Simulation summary

| formula | symmetry | system | functional | calculated minimum direct band gap [eV] |
|---|---|---|---|---|
| AlGaPAs | R3m, no. 160 | +1% (11-20) biaxial strain | WC+SOC | 1.073 |
| HfTiO4 (hafnium titanate) | I-4m2, no. 119 | at 10 GPa | HSE06 | 4.120 |